| formula | case | theory | remark | core-level As 3d binding-energy shift (relative to the perfect crystal) [eV] |
|---|---|---|---|---|
| gallium(III) arsenide | antisite As on the Ga sublattice, charge 0, atom: As with 4 As at 2.57 to 2.61 Å, part of the defect | HSE06 ΔSCF on r2SCAN geometries | such values missed their lab check; one k-point can split like atoms by about 0.3 eV | 0.83 |